According to r²SCAN+rVV10, C13H10N2O4 (Pc) has a mean Bader charge (C) of 0.20 e, a mean Bader charge (H) of 0.19 e, a mean Bader charge (O) of -0.87 e and a mean Bader charge (N) of -0.50 e. According to r²SCAN+rVV10, La2S3 (P2_1/m) has a mean Bader charge (La) of 1.93 e and a mean Bader charge (S) of -1.29 e. At the r²SCAN level, LaNiN3 (Cmmm) shows a mean Bader charge (La) of 1.86 e, a mean Bader charge (Ni) of 0.70 e and a mean Bader charge (N) of -0.85 e. At the r²SCAN+rVV10 level, Sr2Ag2USe5 (C2/m) shows a mean Bader charge (Ag) of 0.26 e, a mean Bader charge (Sr) of 1.53 e, a mean Bader charge (U) of 1.94 e and a mean Bader charge (Se) of -1.10 e. According to r²SCAN, SrAg9Al2 (I4_1/amd) has a mean Bader charge (Sr) of 1.46 e, a mean Bader charge (Ag) of -0.41 e and a mean Bader charge (Al) of 1.12 e. According to r²SCAN, TiCrGe (I4/mmm) has a mean Bader charge (Ti) of 1.28 e, a mean Bader charge (Cr) of 0.33 e and a mean Bader charge (Ge) of -1.61 e. At the r²SCAN level, YSc2Au (Immm) shows a mean Bader charge (Au) of -2.52 e. According to r²SCAN+rVV10, Mo3Te2Se7Br10 (P-1) has a mean Bader charge (Mo) of 1.13 e, a mean Bader charge (Te) of 1.13 e, a mean Bader charge (Se) of -0.20 e and a mean Bader charge (Br) of -0.42 e. According to r²SCAN, HfZrCu2Si4 (P4mm) has a mean Bader charge (Hf) of 1.53 e, a mean Bader charge (Zr) of 1.49 e, a mean Bader charge (Cu) of -0.28 e and a mean Bader charge (Si) of -0.62 e. According to r²SCAN, PdGeTeO6 (P-31c) has a mean Bader charge (Pd) of 1.23 e, a mean Bader charge (Ge) of 2.53 e, a mean Bader charge (Te) of 3.41 e and a mean Bader charge (O) of -1.20 e. At the r²SCAN+rVV10 level, Pb2PoS (R-3m) shows a mean Bader charge (Pb) of 0.84 e, a mean Bader charge (Po) of -0.65 e and a mean Bader charge (S) of -1.03 e. According to r²SCAN, TiCr6Mn2 (C2/m) has a mean Bader charge (Ti) of 0.99 e, a mean Bader charge (Cr) of -0.03 e and a mean Bader charge (Mn) of -0.41 e. According to r²SCAN, VMo5Rh6 (Immm) has a mean Bader charge (V) of 1.09 e, a mean Bader charge (Mo) of 0.65 e and a mean Bader charge (Rh) of -0.73 e. At the r²SCAN level, Co2VSn (Fm-3m) shows a mean Bader charge (Co) of -0.54 e, a mean Bader charge (V) of 1.00 e and a mean Bader charge (Sn) of 0.07 e. At the r²SCAN level, Ca2Ir4ZnSi3 (P-4m2) shows a mean Bader charge (Ca) of 1.44 e, a mean Bader charge (Ir) of -1.66 e, a mean Bader charge (Zn) of 0.40 e and a mean Bader charge (Si) of 1.12 e. According to r²SCAN, ZrCuAl (P-62m) has a mean Bader charge (Zr) of 1.44 e, a mean Bader charge (Cu) of -2.23 e and a mean Bader charge (Al) of 0.79 e.